Simulation summary

With mTASK, we obtain for PtLi2H6 (space group Fm-3m) (+3.6% biaxial strain in the (001) plane, other dimensions held) a calculated smallest direct gap of 6.544 eV.
With GW (G₀W₀@HSE06), we obtain for AuNa3Se2 (space group R-3c) a calculated smallest direct gap of 4.314 eV.
Calculations on Lu2Se3 (space group P-3m1) with HSE06 yield a calculated smallest direct gap of 3.519 eV and an energy relative to the R-3c structure of 46.24 meV/atom.
Calculations on In2CdGeN4 (space group I-42m) (on the lattice of ZnIn2GeN4) with HSE06 yield a calculated smallest direct gap of 1.528 eV.